Relaxed structures from a DFT study of B on Si's site at the C core of the 90° Shockley partial in SiC (F-43m)

They can include metastable forms and reference structures, such as a clean host or a free molecule. Learned potentials proposed many of the starting structures, and made any amorphous part.

The defect in the dipole's cell (BC288Si287, charge -1), relaxed in r2SCAN:
576
Lattice="15.0888 -15.1411 0.0158 16.9147 15.1411 -0.0209 0 0 12.3218" pbc="T T T"
Si 17.456 -12.283 0.012
C 12.054 -10.415 0.01
Si 13.835 -9.778 0.009
C 8.443 -7.881 0.016
C 13.825 -7.882 0.007
Si 15.611 -7.252 0.006
C 15.649 -5.361 0.006
C 20.944 -5.368 0.008
Si 6.6 -4.694 0.011
Si 17.44 -4.731 0.004
Si 22.728 -4.741 0.028
C 22.88 -2.863 0.037
C 27.846 -2.919 0.008
C 6.523 -2.802 0.006
C 12.197 -2.822 0.001
C 17.547 -2.842 0.002
Si 2.87 -2.195 0.011
Si 14.038 -2.195 0.003
C 2.612 -0.307 0.032
C 14.294 -0.312 0.004
Si 0.805 0.322 0.004
Si 6.048 0.363 0.017
C 16.277 2.213 -0.002
C 27.267 2.156 0.005
Si 18.081 2.843 -0.005
Si 29.038 2.826 -0.007
Si 12.823 2.902 0
C 18.153 4.735 0.001
C 23.549 4.68 0.028
C 12.866 4.766 0.006
Si 25.351 5.327 0.004
Si 14.628 5.381 0.003
Si 19.95 5.355 0.004
C 9.34 7.242 -0.002
C 14.635 7.257 0.006
C 19.966 7.254 0.002
Si 11.101 7.86 0.019
Si 16.398 7.89 0
Si 21.755 7.887 0.007
C 11.081 9.713 0.048
C 16.361 9.776 -0.004
C 21.73 9.79 -0.004
Si 12.82 10.359 0.006
Si 18.123 10.41 -0.007
C 18.027 12.3 -0.015
Si 14.459 12.907 -0.017
Si 10.914 0.502 0.138
Si 23.548 2.745 0.062
B 24.544 -2.36 0.196
C 24.999 -0.619 0.579
Si 8.813 0.507 1.166
C 26.566 -0.506 1.311
C 9.41 -2.731 1.449
C 13.051 -12.935 1.546
C 14.738 -10.405 1.549
C 20.031 -10.366 1.531
Si 16.506 -9.769 1.548
C 11.131 -7.886 1.547
C 16.494 -7.882 1.546
C 21.777 -7.881 1.539
Si 12.931 -7.253 1.548
Si 23.547 -7.285 1.549
Si 18.266 -7.246 1.544
C 12.968 -5.351 1.548
C 18.299 -5.365 1.544
C 7.55 -5.296 1.547
Si 9.368 -4.66 1.508
Si 14.776 -4.727 1.547
Si 20.08 -4.745 1.543
C 20.175 -2.865 1.535
C 14.883 -2.835 1.548
Si 21.975 -2.273 1.526
Si 26.918 -2.337 1.528
Si 16.705 -2.202 1.54
Si 11.34 -2.149 1.527
C 22.165 -0.377 1.49
C 16.937 -0.316 1.527
Si 18.767 0.311 1.498
Si 30.165 0.31 1.51
C 3.259 2.23 1.534
C 13.646 2.222 1.542
C 18.96 2.201 1.528
C 8.447 2.32 1.466
Si 26.265 2.718 1.548
Si 20.798 2.803 1.533
Si 4.981 2.906 1.517
Si 10.199 2.95 1.525
Si 15.425 2.852 1.541
C 15.494 4.739 1.543
C 20.846 4.711 1.542
C 26.243 4.665 1.538
C 10.218 4.796 1.539
Si 6.697 5.406 1.508
Si 11.987 5.386 1.545
Si 17.274 5.37 1.541
C 17.289 7.261 1.541
C 22.667 7.252 1.549
Si 13.744 7.877 1.547
Si 19.069 7.892 1.54
C 13.712 9.75 1.549
C 19.039 9.788 1.536
Si 15.457 10.397 1.536
Si 20.818 10.431 1.535
C 15.367 12.281 1.524
Si 17.102 12.931 1.524
C 16.883 14.822 1.518
Si 14.811 -12.295 1.55
Si 11.129 -9.806 1.551
Si 7.545 -7.232 1.558
C 23.543 -5.447 1.56
Si 25.28 -4.803 1.605
C 25.209 -2.966 1.611
C 3.822 -2.812 1.556
Si 5.607 -2.143 1.568
C 5.334 -0.256 1.614
C 11.756 -0.297 1.59
Si 3.477 0.345 1.564
Si 13.501 0.331 1.56
C 24.39 2.087 1.647
Si 22.655 5.325 1.566
C 11.987 7.246 1.557
Si 23.928 0.189 1.841
C 9.091 -0.275 2.894
Si 8.601 -2.102 3.022
C 29.272 -0.336 3.01
Si 21.346 0.266 3.015
Si 27.385 0.25 2.95
Si 7.577 2.95 3.015
C 7.579 4.803 3.043
Si 14.446 12.916 3.049
C 15.713 -12.925 3.089
Si 17.462 -12.285 3.093
C 12.049 -10.423 3.088
C 17.395 -10.401 3.087
Si 13.833 -9.783 3.087
Si 19.15 -9.758 3.081
C 8.442 -7.884 3.096
C 13.824 -7.886 3.086
C 19.133 -7.887 3.083
Si 15.61 -7.254 3.085
Si 20.898 -7.27 3.08
Si 10.237 -7.231 3.084
C 15.649 -5.364 3.085
C 20.906 -5.415 3.086
C 10.258 -5.301 3.071
Si 22.674 -4.841 3.089
Si 12.083 -4.703 3.087
Si 17.439 -4.732 3.082
Si 6.651 -4.637 3.094
C 22.677 -3.019 3.09
C 27.828 -2.9 3.088
C 12.167 -2.804 3.097
C 17.546 -2.846 3.079
C 6.645 -2.668 3.092
Si 2.862 -2.197 3.089
Si 14.029 -2.189 3.091
Si 19.345 -2.223 3.071
C 2.62 -0.306 3.087
C 14.297 -0.306 3.112
C 19.548 -0.333 3.057
Si 0.817 0.323 3.07
Si 10.864 0.349 3.092
Si 16.107 0.325 3.086
C 11.014 2.239 3.061
C 16.285 2.213 3.079
C 21.659 2.157 3.095
C 27.241 2.158 3.061
C 5.821 2.353 3.069
Si 18.088 2.841 3.073
Si 29.027 2.814 3.059
Si 12.789 2.858 3.077
C 12.845 4.737 3.084
C 18.158 4.736 3.079
C 23.547 4.674 3.125
Si 25.352 5.324 3.084
Si 9.342 5.404 3.074
Si 14.617 5.366 3.083
Si 19.957 5.358 3.082
C 14.627 7.246 3.086
C 9.337 7.254 3.083
C 19.976 7.265 3.08
Si 11.101 7.861 3.097
Si 16.393 7.885 3.081
Si 21.771 7.904 3.084
C 11.081 9.713 3.119
C 16.357 9.772 3.077
C 21.761 9.83 3.076
Si 12.816 10.366 3.09
Si 18.12 10.408 3.074
C 18.022 12.297 3.065
Si 24.364 -2.352 3.219
Si 6.012 0.502 3.216
Si 23.537 2.739 3.176
C 23.844 -0.519 3.722
Si 8.105 0.512 4.251
C 22.307 -0.502 4.403
C 26.732 -0.381 4.547
C 8.437 2.322 4.55
C 13.036 -12.938 4.622
Si 14.805 -12.301 4.627
C 14.734 -10.409 4.629
C 20.029 -10.363 4.631
Si 11.148 -9.783 4.629
Si 16.503 -9.773 4.627
C 11.14 -7.873 4.623
C 16.489 -7.886 4.626
C 21.777 -7.88 4.622
Si 18.261 -7.253 4.623
Si 23.547 -7.279 4.638
Si 7.544 -7.233 4.636
Si 12.936 -7.248 4.625
C 12.974 -5.351 4.622
C 18.29 -5.374 4.625
C 23.543 -5.428 4.646
C 7.549 -5.3 4.633
Si 20.066 -4.764 4.623
Si 9.365 -4.662 4.623
Si 14.779 -4.728 4.624
C 20.142 -2.892 4.622
C 3.804 -2.831 4.624
C 14.89 -2.839 4.624
C 9.403 -2.733 4.62
Si 21.918 -2.33 4.608
Si 26.952 -2.274 4.625
Si 16.708 -2.203 4.62
Si 5.572 -2.144 4.629
C 16.94 -0.317 4.621
Si 3.415 0.336 4.647
Si 13.437 0.342 4.648
Si 18.746 0.314 4.602
Si 30.145 0.307 4.568
C 3.252 2.23 4.622
C 13.635 2.224 4.622
C 18.949 2.206 4.617
Si 15.423 2.849 4.618
Si 20.778 2.818 4.619
Si 26.337 2.8 4.634
Si 4.977 2.911 4.62
Si 10.193 2.905 4.599
C 15.492 4.736 4.622
C 20.839 4.72 4.626
C 26.279 4.709 4.621
C 10.214 4.769 4.609
Si 22.649 5.335 4.646
Si 6.698 5.403 4.594
Si 11.981 5.377 4.625
Si 17.274 5.366 4.619
C 11.982 7.242 4.636
C 17.287 7.257 4.62
C 22.665 7.258 4.629
Si 13.742 7.873 4.626
Si 19.068 7.887 4.62
C 13.71 9.745 4.626
C 19.034 9.781 4.614
Si 15.454 10.399 4.615
Si 20.812 10.422 4.614
C 15.36 12.288 4.599
Si 17.1 12.932 4.6
C 16.884 14.825 4.584
Si 25.298 -4.82 4.678
C 25.272 -2.971 4.724
Si 11.297 -2.152 4.652
C 5.16 -0.282 4.682
C 11.575 -0.267 4.695
C 24.556 2.137 4.738
Si 24.983 0.249 4.946
C 7.824 -0.283 5.962
Si 21.517 0.256 6.045
Si 8.319 -2.136 6.094
C 19.634 -0.337 6.103
C 29.357 -0.338 6.126
Si 27.561 0.261 6.08
C 21.69 2.157 6.137
C 5.873 2.257 6.145
Si 7.587 2.936 6.103
C 7.578 4.791 6.129
Si 9.343 5.391 6.149
C 18.024 12.3 6.146
Si 14.461 12.908 6.143
C 15.706 -12.926 6.171
Si 17.455 -12.284 6.172
C 12.053 -10.414 6.171
C 17.394 -10.397 6.169
Si 13.835 -9.778 6.17
Si 19.147 -9.741 6.163
C 8.443 -7.881 6.177
C 13.824 -7.882 6.168
C 19.137 -7.869 6.164
Si 15.61 -7.253 6.167
Si 20.908 -7.252 6.163
Si 10.241 -7.24 6.164
C 15.647 -5.362 6.167
C 20.929 -5.38 6.168
C 10.273 -5.326 6.151
Si 22.703 -4.784 6.185
Si 6.6 -4.694 6.172
Si 12.093 -4.714 6.163
Si 17.437 -4.732 6.165
C 22.754 -2.901 6.188
C 27.838 -2.914 6.169
C 6.523 -2.803 6.167
C 12.198 -2.822 6.162
C 17.544 -2.844 6.163
Si 2.868 -2.195 6.172
Si 14.039 -2.196 6.164
Si 19.346 -2.221 6.154
C 2.612 -0.307 6.193
C 14.294 -0.312 6.165
Si 0.805 0.321 6.165
Si 16.095 0.323 6.153
Si 6.048 0.362 6.178
C 16.278 2.213 6.159
C 27.266 2.158 6.165
C 11.07 2.348 6.154
Si 18.081 2.843 6.155
Si 23.546 2.751 6.224
Si 29.04 2.828 6.154
Si 12.823 2.903 6.161
C 18.153 4.735 6.161
C 23.549 4.682 6.188
C 12.864 4.769 6.167
Si 25.351 5.329 6.164
Si 14.627 5.382 6.164
Si 19.951 5.354 6.165
C 9.338 7.243 6.159
C 14.633 7.259 6.167
C 19.966 7.254 6.163
Si 11.1 7.859 6.181
Si 16.396 7.891 6.161
Si 21.756 7.886 6.167
C 11.076 9.72 6.209
C 16.358 9.777 6.157
C 21.73 9.79 6.157
Si 12.821 10.359 6.167
Si 18.122 10.411 6.154
Si 24.524 -2.326 6.332
Si 10.914 0.503 6.299
C 25.053 -0.501 6.763
Si 8.812 0.507 7.327
C 26.587 -0.493 7.477
C 9.41 -2.731 7.61
C 22.17 -0.381 7.647
C 8.447 2.32 7.627
C 13.05 -12.934 7.708
Si 14.811 -12.296 7.711
C 14.737 -10.405 7.71
C 20.03 -10.366 7.692
Si 11.13 -9.805 7.713
Si 16.505 -9.77 7.709
C 11.131 -7.885 7.708
C 16.492 -7.883 7.707
C 21.776 -7.881 7.7
Si 12.931 -7.253 7.709
Si 23.547 -7.288 7.714
Si 7.545 -7.232 7.72
Si 18.264 -7.248 7.706
C 12.969 -5.351 7.709
C 18.295 -5.367 7.706
C 23.541 -5.444 7.723
C 7.55 -5.296 7.708
Si 20.073 -4.751 7.71
Si 9.368 -4.66 7.669
Si 14.776 -4.728 7.708
C 20.156 -2.868 7.704
C 3.821 -2.812 7.716
C 14.884 -2.835 7.71
Si 21.935 -2.273 7.724
Si 26.957 -2.329 7.723
Si 16.706 -2.203 7.704
Si 5.607 -2.143 7.729
Si 11.341 -2.149 7.688
C 16.938 -0.316 7.688
Si 3.477 0.344 7.725
Si 13.501 0.331 7.72
Si 18.766 0.31 7.66
Si 30.166 0.311 7.674
C 3.259 2.23 7.694
C 13.646 2.222 7.702
C 18.961 2.2 7.689
Si 26.266 2.723 7.713
Si 20.798 2.803 7.694
Si 4.981 2.906 7.678
Si 15.425 2.852 7.702
Si 10.199 2.95 7.686
C 15.494 4.739 7.703
C 20.846 4.71 7.703
C 26.244 4.667 7.699
C 10.218 4.798 7.7
Si 22.655 5.325 7.728
Si 6.697 5.405 7.67
Si 11.986 5.388 7.707
Si 17.274 5.37 7.701
C 11.984 7.25 7.72
C 17.289 7.261 7.701
C 22.667 7.252 7.71
Si 13.743 7.879 7.709
Si 19.069 7.892 7.701
C 13.708 9.753 7.712
C 19.038 9.789 7.696
Si 15.455 10.398 7.699
Si 20.818 10.431 7.696
C 15.362 12.283 7.688
Si 17.1 12.931 7.686
C 16.883 14.822 7.68
Si 25.29 -4.83 7.794
C 5.334 -0.256 7.774
C 11.756 -0.297 7.751
C 24.384 2.106 7.815
C 25.258 -2.991 7.89
Si 23.92 0.224 8.034
C 9.091 -0.275 9.055
Si 27.39 0.26 9.13
C 12.05 -10.422 9.25
C 17.395 -10.401 9.248
Si 13.833 -9.782 9.249
Si 19.15 -9.758 9.243
C 13.825 -7.886 9.248
C 19.133 -7.886 9.245
Si 15.61 -7.254 9.247
Si 20.898 -7.269 9.244
Si 10.237 -7.231 9.245
C 15.65 -5.364 9.247
C 20.907 -5.414 9.248
C 10.258 -5.301 9.232
Si 12.083 -4.703 9.248
Si 17.44 -4.732 9.247
C 17.547 -2.846 9.246
Si 2.862 -2.197 9.25
Si 19.347 -2.223 9.248
Si 8.601 -2.102 9.182
C 2.62 -0.306 9.249
C 19.549 -0.334 9.218
C 29.272 -0.335 9.173
Si 0.817 0.323 9.232
Si 16.107 0.325 9.247
Si 21.345 0.265 9.181
C 11.014 2.239 9.221
C 16.285 2.214 9.239
C 27.24 2.162 9.226
C 5.821 2.353 9.23
Si 18.088 2.841 9.234
Si 29.027 2.816 9.222
Si 12.789 2.858 9.237
Si 7.577 2.951 9.176
C 12.845 4.737 9.245
C 18.158 4.736 9.239
C 7.579 4.804 9.204
Si 25.352 5.324 9.248
Si 9.342 5.405 9.236
Si 14.617 5.366 9.243
Si 19.957 5.358 9.243
C 14.627 7.246 9.246
C 9.337 7.255 9.246
C 19.976 7.266 9.24
Si 16.393 7.885 9.242
Si 21.771 7.905 9.246
C 16.357 9.772 9.238
C 21.761 9.83 9.236
Si 18.12 10.408 9.234
C 18.022 12.297 9.225
Si 14.449 12.917 9.224
C 15.713 -12.925 9.25
Si 17.462 -12.285 9.254
C 8.442 -7.884 9.257
Si 22.675 -4.839 9.262
Si 6.651 -4.637 9.254
C 22.681 -3.016 9.258
C 27.832 -2.899 9.277
C 12.167 -2.804 9.258
C 6.644 -2.668 9.253
Si 14.029 -2.189 9.253
C 14.297 -0.306 9.273
Si 10.864 0.349 9.253
C 21.658 2.157 9.256
C 23.546 4.679 9.289
Si 11.102 7.861 9.269
C 11.083 9.713 9.302
Si 12.817 10.366 9.261
Si 6.012 0.502 9.377
Si 23.536 2.747 9.35
Si 24.364 -2.35 9.481
C 23.842 -0.508 9.877
Si 8.105 0.512 10.412
C 22.309 -0.495 10.564
C 26.725 -0.383 10.712
Si 30.143 0.308 10.734
C 8.437 2.322 10.711
C 16.884 14.825 10.746
C 13.036 -12.938 10.783
Si 14.805 -12.301 10.789
C 14.734 -10.408 10.79
C 20.03 -10.361 10.792
Si 11.146 -9.785 10.791
Si 16.504 -9.772 10.789
C 11.14 -7.873 10.784
C 16.491 -7.885 10.788
C 21.78 -7.877 10.783
Si 23.549 -7.272 10.802
Si 7.543 -7.233 10.798
Si 12.936 -7.248 10.786
Si 18.264 -7.25 10.785
C 12.974 -5.351 10.783
C 18.295 -5.372 10.787
C 23.547 -5.426 10.811
C 7.549 -5.3 10.794
Si 20.075 -4.758 10.79
Si 9.365 -4.662 10.784
Si 14.779 -4.728 10.786
C 20.164 -2.888 10.793
C 3.805 -2.831 10.784
C 14.89 -2.839 10.786
C 9.403 -2.733 10.781
Si 21.96 -2.328 10.812
Si 26.917 -2.277 10.822
Si 11.297 -2.152 10.812
Si 16.707 -2.203 10.784
Si 5.572 -2.144 10.789
C 5.161 -0.281 10.843
C 16.94 -0.317 10.782
Si 3.415 0.336 10.808
Si 13.437 0.342 10.809
Si 18.746 0.315 10.765
C 3.253 2.23 10.783
C 13.635 2.224 10.782
C 18.948 2.207 10.778
Si 15.423 2.849 10.778
Si 20.778 2.818 10.782
Si 26.33 2.792 10.8
Si 4.977 2.912 10.782
Si 10.193 2.904 10.76
C 15.492 4.736 10.782
C 20.839 4.721 10.787
C 26.277 4.706 10.783
C 10.214 4.768 10.77
Si 22.649 5.337 10.81
Si 6.699 5.406 10.756
Si 11.982 5.375 10.787
Si 17.274 5.366 10.78
C 11.985 7.238 10.8
C 17.288 7.257 10.781
C 22.664 7.259 10.791
Si 13.744 7.871 10.788
Si 19.068 7.887 10.781
C 13.714 9.742 10.789
C 19.035 9.781 10.774
Si 15.456 10.399 10.777
Si 20.813 10.422 10.775
C 15.366 12.288 10.764
Si 17.103 12.933 10.763
Si 25.292 -4.783 10.868
C 11.575 -0.268 10.856
C 24.554 2.125 10.905
C 25.232 -2.939 11.007
Si 24.968 0.202 11.141
C 7.824 -0.283 12.122
Si 21.522 0.258 12.208
Si 27.545 0.254 12.247
C 15.708 -12.925 12.331
C 17.396 -10.395 12.33
Si 19.15 -9.737 12.324
C 19.142 -7.864 12.325
Si 10.241 -7.241 12.325
Si 20.916 -7.24 12.324
C 10.273 -5.327 12.312
Si 12.092 -4.714 12.324
Si 19.355 -2.22 12.317
Si 8.319 -2.136 12.255
C 19.636 -0.335 12.263
C 29.351 -0.339 12.289
Si 16.095 0.324 12.314
C 21.689 2.16 12.299
C 5.873 2.257 12.306
C 11.07 2.347 12.315
Si 7.587 2.937 12.263
C 7.578 4.791 12.29
Si 9.343 5.392 12.309
